Calculations on MnGe5Te6Se in R3m (double counting: fixed, bands: r2scan, kelvin: 600) with r²SCAN+DMFT at 600 K with a fixed double counting (remark: with mostly assumed scattering) yield a paramagnet's power factor at 600 K by DMFT of 2.6 μW/(cm K²).

With r²SCAN+DMFT at 600 K with U = 3 eV, we obtain for the manganese iridium oxide MnIrO4 in Cmmm (u: 3.0, double counting: following, bands: r2scan, kelvin: 600) (remark: with mostly assumed scattering) a paramagnet's power factor at 600 K by DMFT of 0.0 μW/(cm K²) and a paramagnet's electronic thermal conductivity at 600 K by DMFT of 6.3 W/(m K).